theta-Al2O3, Ga–vacancy defect pair (Ga(Al)–V(O)), charge -1, spin 1/2, on the Al site with 4 O at a mean 1.77 Å and the O site with 3 Al at a mean 1.79 Å, about C1 symmetry, nucleus: O with 4 Al at 1.79 to 2.03 Å, 2.03 Å from the atom with the most spin; HSE06; atomic p spin population ρp (PAW sphere) 0.024 electrons